First-principles data

Na3La8CuNb4O24 (space group P-1, #2); r²SCAN; net spin moment: 0.00 Bohr magnetons per atom
YHf2Au7(100) slab (space group Pmmn, #59); r²SCAN; surface energy: 1.22 J/m²
Sn3I4Br2 (space group Fdd2, #43); r²SCAN; modulus of elasticity in shear: 3 GPa; E-modulus: 7 GPa
CsCdAl2As3 (space group Ama2); r2SCAN+rVV10; net spin moment: 0.00 Bohr magnetons per atom
Mn3FeGe2 (space group Ibam); r²SCAN; calculated band gap: 0.00 eV
LaSnGe(151) slab (space group Cmcm, #63); r²SCAN (remark: perhaps lowered by a distortion); surface energy: 0.68 J/m²
Ga2SnO4 (space group Ama2), (100) surface; r²SCAN; surface energy: 0.75 J/m²
TlHf3V8O24 (space group P1, #1); HSE; E_f: -2.69 eV atom⁻¹